{"formula": "CrCo2Ir", "sg": "Ama2", "xc": "r²SCAN", "calculated band gap with spin-orbit coupling [eV]": 0.00}
{"formula": "ordered Hg0.75Cd0.25Se", "sg": "I-42m", "xc": "r²SCAN+rVV10", "calculated band gap with spin-orbit coupling [eV]": 0.00}
{"formula": "BaAu6Si2", "sg": "P4/mmm", "xc": "r²SCAN", "calculated band gap with spin-orbit coupling [eV]": 0.00}
{"formula": "Zr2BiS", "sg": "R3m", "xc": "r²SCAN", "calculated band gap with spin-orbit coupling [eV]": 0.00}
{"formula": "AcAu2Br8", "sg": "I422", "xc": "r²SCAN+rVV10", "calculated band gap with spin-orbit coupling [eV]": 0.00}
{"formula": "Li4MnTiW2O12", "sg": "P1", "xc": "HSE06", "calculated band gap with spin-orbit coupling [eV]": 2.95}
{"formula": "SrSn3Sb4", "sg": "Pnma", "xc": "HSE06", "calculated band gap with spin-orbit coupling [eV]": 0.00}
{"formula": "SrBiSb", "sg": "Cmcm", "xc": "r²SCAN+rVV10", "calculated band gap with spin-orbit coupling [eV]": 0.00}
{"formula": "Au8InGe2", "sg": "C2/m", "xc": "r²SCAN", "calculated band gap with spin-orbit coupling [eV]": 0.00}
{"formula": "LaInBi2", "sg": "P4/mmm", "xc": "HSE06", "calculated band gap with spin-orbit coupling [eV]": 0.00}
{"formula": "Ba4AgAu3", "sg": "Pm", "xc": "r²SCAN", "calculated band gap with spin-orbit coupling [eV]": 0.00}
{"formula": "Ti2IrPd", "sg": "Fm-3m", "xc": "r²SCAN", "calculated band gap with spin-orbit coupling [eV]": 0.00}
{"formula": "Mg3Pt2Zn4", "sg": "P-3m1", "xc": "r²SCAN", "calculated band gap with spin-orbit coupling [eV]": 0.00}
{"formula": "MgAg6Au5", "sg": "C2/m", "xc": "r²SCAN", "calculated band gap with spin-orbit coupling [eV]": 0.00}
{"formula": "Pt2AuIn", "sg": "I4/mmm", "xc": "r²SCAN", "calculated band gap with spin-orbit coupling [eV]": 0.00}
{"formula": "Na4MnSn3S8", "sg": "R-3m", "xc": "r²SCAN", "calculated band gap with spin-orbit coupling [eV]": 0.00}